Task: estimate the r²SCAN result for monoclinic barium magnesium disilicate.
Answer: hole mass (at 14° from the normal to the bc plane) 2.7 m_e, hole mass (along b) 6.0 m_e and hole mass (at 14° from c) 18 m_e

Q: What does r²SCAN give for Cs2Cr2O7 (space group C2/c)?
A: The hole mass (along c) is 26 m_e and the hole mass (along b) is 36 m_e.

Q: What does r²SCAN give for triclinic Ca₃Na₂Si₆O₁₆ (space group P-1)?
A: The hole mass (along a) is 2.3 m_e.

Task: estimate the r²SCAN result for SrRhF6 (space group R-3).
Answer: hole mass (in the ab plane) 11 m_e and hole mass (along c) 15 m_e

Q: What does r2SCAN+rVV10 give for C11H12O5 (space group P-1)?
A: The hole mass (at 22° from [1−11]) is 21 m_e, the hole mass (at 16° from the normal to the ac plane) is 28 m_e and the hole mass (at 14° from [10−1]) is 49 m_e.

Q: What does r²SCAN give for monoclinic Bi₂Ac₅O₁₀Cl (space group C2/m)?
A: The hole mass (at 7° from [10−1]) is 1.5 m_e, the hole mass (along b) is 4.6 m_e and the hole mass (at 14° from [101]) is 6.4 m_e.

Task: estimate the r2SCAN+rVV10 result for KCuS (space group Pnma).
Answer: hole mass (along b) 0.34 m_e

Q: What does r²SCAN give for trigonal FrAsTeO₆ (space group P312)?
A: The hole mass (in the ab plane) is 3.2 m_e and the hole mass (along c) is 2.3 m_e.

Task: estimate the r2SCAN+rVV10 result for triclinic C₃H₉IN₆O (space group P-1).
Answer: hole mass (at 6° from [11−1]) 16 m_e and hole mass (at 26° from a) 49 m_e

Q: What does r²SCAN give for orthorhombic V₄Eu₃LaO₁₆ (space group C222)?
A: The hole mass (along a) is 15 m_e, the hole mass (along b) is 19 m_e and the hole mass (along c) is 38 m_e.

Q: What does r2SCAN+rVV10 give for KLuGeS4 (space group P21)?
A: The hole mass (along b) is 0.38 m_e, the hole mass (at 7° from a) is 4.5 m_e and the hole mass (at 7° from the normal to the ab plane) is 13 m_e.

Q: What does r2SCAN+rVV10 give for KLiPb2Br6 (space group R3)?
A: The hole mass (in the ab plane) is 0.75 m_e and the hole mass (along c) is 0.77 m_e.

Q: What does r²SCAN give for tetragonal CaBaF₄ (space group P4/mmm)?
A: The hole mass (in the ab plane) is 3.7 m_e and the hole mass (along c) is 2.0 m_e.

Task: estimate the r2SCAN+U result for monoclinic VCr₂Na₃O₆ (space group C2/m).
Answer: hole mass (at 8° from a) 2.0 m_e, hole mass (along b) 6.5 m_e and hole mass (at 8° from the normal to the ab plane) 9.0 m_e

Q: What does r²SCAN give for monoclinic TiLuO₃Br (space group C2/m)?
A: The hole mass (at 3° from the normal to the ab plane) is 1.6 m_e, the hole mass (along b) is 2.2 m_e and the hole mass (at 3° from a) is 2.4 m_e.

Task: estimate the r²SCAN result for monoclinic barium titanium sulfide (BaTiS₃) (space group Cc).
Answer: hole mass (at 20° from [101]) 2.4 m_e and hole mass (across that direction) 0.74 m_e